Calculated properties

Compound & Space group & Case & Theory & Remark & Result \\
\hline
beta-Ga2O3 & C2/m & Hf on Ga's site next to Li on Ga's site, charge +1, spin 1, on the Ga site with 4 O at a mean 1.84 Å and the Ga site with 6 O at a mean 2.00 Å, about C1 symmetry, nucleus: O with 1 Li at 1.94 Å and 2 Ga at 2.01 to 2.02 Å, with the most spin & DFT-HSE06 & - & net p spin on the atom (in its PAW sphere) 0.725 electrons \\
the gas-phase protolysis TaHBr4 + H2 → TaH2Br3 + HBr & - & - & r2SCAN-D4//ωB97X-D3(BJ) & the same calculation in ωB97M-V missed its lab check on activation energies; the saddle lies below the separated products & activation enthalpy at 298 K (from separated reactants, singlet path) 134.2 kJ/mol \\
aqueous-phase scission of the silicon–oxygen bond in Si(OH)$_{2}$F-OSiH$_{3}$ (a molecular model for SiO$_{2}$) by H$_{3}$PO$_{4}$ & - & explicit solvation by 2 further H2O, 1 mol dm⁻³ etchant, by an associative mechanism & PBE0-D3(BJ)/SMD//B3LYP-D4 & this method missed its lab check & Gibbs energy of the reactant complex relative to the separated reactants (25 °C) 5.5 kJ/mol; Gibbs energy of the first transition state relative to the separated reactants (Si-O forms, 25 °C) 32.0 kJ/mol; Gibbs energy of the first intermediate relative to the separated reactants (adduct, 25 °C) 15.0 kJ/mol; Gibbs energy of the second transition state relative to the separated reactants (H transfer, 25 °C) 50.2 kJ/mol; Gibbs energy of the second intermediate relative to the separated reactants (adduct, 25 °C) 51.9 kJ/mol; Gibbs energy of the product complex relative to the separated reactants (25 °C) 23.4 kJ/mol \\
monoclinic ZrO2 & P21/c & Ga on Zr's site next to Nb on Zr's site, charge +1, spin 1/2, about C1 symmetry, nucleus: O with 1 Ga at 1.91 Å and 2 Zr at 2.04 to 2.15 Å, 2.74 Å from the atom with the most spin & DFT-HSE06 & a lower, rearranged state exists & principal ¹⁷O hyperfine value (smallest in size) -0.09 MHz; principal ¹⁷O hyperfine value (middle in size) 0.10 MHz; principal ¹⁷O hyperfine value (largest in size) -11.8 MHz; core-polarization part of the isotropic ¹⁷O hyperfine coupling 2.98 MHz \\
the reaction Rh(MeCp)(chd)* + O* → Rh(cyclo[CH2CHCHCHCHCH])(MeCp)* + OH* on Rh(100) & - & chd: 1,3-cyclohexadiene & RPBE//rev-vdW-DF2 & this method puts whole depositions too far uphill; an adsorbed state has a lower form, perhaps behind a barrier; a bond is so stretched that an adsorbate may be little more than its pieces & reaction energy (each species adsorbed separately) -1.93 eV \\
N1 V1 & P$\bar{6}$m2, no. 187 & vacancy-assisted Pt migration, on the V sublattice, in a pair with one V vacancy & optB86b-vdW on r2SCAN geometries & not checked against measurements; a structure wasn't relaxed in its final electronic state & solute-vacancy binding energy (positive if they attract) 1.06 eV \\
gaseous Cr(C6H6)(CO)2 & - & name: (benzene)dicarbonylchromium & G0W0@ωB97X-D3(BJ)//ωB97X-D3(BJ) & not checked against measurements; a ground state's spin is unsure & binding energy of occupied level 1 (counted from the highest, with levels of like energy grouped) 6.4 eV; binding energy of occupied level 2 (counted from the highest, with levels of like energy grouped) 6.4 eV; binding energy of occupied level 3 (counted from the highest, with levels of like energy grouped) 6.8 eV; binding energy of occupied level 4 (counted from the highest, with levels of like energy grouped) 7.1 eV; binding energy of occupied level 5 (counted from the highest, with levels of like energy grouped) 7.3 eV; binding energy of occupied level 6 (counted from the highest, with levels of like energy grouped) 7.5 eV \\
single W adatom on 1 ML pseudomorphic Zn/Cu(111) & - & - & transition-state theory on r2SCAN+rVV10 & not checked against measurements; the adatom is metastable, as it's lower once it enters or rearranges the surface; functionals disagree on its spin; the added element's arrangement is assumed; the prefactor is assumed, and may be tenfold off & rate per path of hopping in the easiest direction (100 °C) 6.3e+06 s⁻¹; rate per path of hopping in the easiest direction (250 °C) 4.9e+08 s⁻¹; rate per path of hopping in the easiest direction (400 °C) 5.9e+09 s⁻¹ \\
Ge & - & Mn$_\text{Ge}$, q=-1, S=2, approx. Cs, expt. lattice & r2SCAN on HSE06 geometries & - & net spin on all the Ge atoms -0.25 electrons; net spin on all the Mn atoms 4.25 electrons \\
h-BN & P63/mmc & Mg on B's site, net spin 1 μB at charge 0 and 0 μB at charge -1 & DD-r2SCAN & it has rearranged away from the named sites & mass-weighted displacement ΔQ between the charge states (0/-1) 1.68 amu^½ Å; largest displacement of an atom between the charge states (0/-1) 0.20 Å \\
α-cristobalite SiO$_{2}$(101) surface with 4.9 single silanol groups/nm² & - & reaction Ga-O-H* + Sn(NMe2)4 → Ga-O-Sn(NMe2)3* + HNMe2 (next cycle's ligand exchange; following O-H* + GaMe3 → O-GaMe2* + CH4 and then O-GaMe2* + H2O → O-GaMe(OH)* + CH4 and then O-GaMe(OH)* + H2O → O-Ga(OH)2* + CH4; the grafted Ga is bonded to one O and one OH of the surface), lateral cell size 1.63 nm² & r2SCAN+rVV10 & this method missed its lab check on barriers; a barrierless path may exist; a lower path may exist; the starting surface has a lower form & activation barrier (from the adsorbed state) 0.40 eV; transition-state energy (relative to the separated reactants) -1.63 eV; reverse barrier (from the adsorbed products) 1.09 eV; overall barrier (largest rise from any state to a later one, desorption included) 1.27 eV \\
amorphous InGaZnO$_{4}$ generated with a cooling rate of 3 K/ps & - & O atom (neighbours In at 2.09 Å (which has 6 O), In at 2.10 Å (5 O), In at 2.11 Å (6 O)), undefected host, quenched structure no. 8, broadening width 1 eV, energies corrected to reproduce the experimental peak in ZnO & r2SCAN with a full core hole & such values missed their lab check; a learned potential made the glass & onset of the O K-edge absorption (where the cross-section reaches 0.25 Mb) 531.51 eV; centroid of the O K-edge absorption (over 528 to 548 eV) 538.19 eV; peak energy of the O K-edge absorption (1st of 3 peaks) 533.1 eV; peak energy of the O K-edge absorption (2nd of 3 peaks) 538.6 eV; peak energy of the O K-edge absorption (3rd of 3 peaks) 544.9 eV \\
non-crystalline Ga-Zn oxide of metal composition Ga:Zn = 1:1 & - & Ga atom (bonded to 4 O at 1.80 to 1.84 Å), pristine structure from quench run 8 & r2SCAN with semicore states & such values missed their lab check; a learned potential made the glass & quadrupole coupling C_Q of ⁷¹Ga -8.8 MHz \\
the reaction Al(acac)I2* → AlI2* + acac* on Al-terminated NiAl(100) & - & acac: acetylacetonate & optB88-vdW//rev-vdW-DF2 & the same calculation in rev-vdW-DF2 missed its lab check; a lower path, on which other bonds change too, may exist; only an estimate, as no saddle converged & activation barrier from the adsorbed reactant 0.80 eV; energy of the transition state relative to the gas-phase reactant -3.09 eV \\
Ga1 N1 & - & Fe$_\text{Ga}$-In$_\text{Ga}$ pair, net magnetization 4 μB (q = +1), 5 μB (q = 0) & HISS + one-dimensional multiphonon theory with HSE06 coupling & the carrier changes its orbital on the way; from an extrapolated curve; such values missed their lab check badly, and real capture can be far faster & direct multiphonon capture cross-section at 300 K (hole capture at charge 0) 5.4e-16 cm² \\
Al1 As4 In3 & P$\bar{4}$3m, no. 215 & Sc$_\text{In}$, atomically ordered alloy & r2SCAN+rVV10 & - & Bader charge of the Sc atom (defect charge 0) 1.69 e \\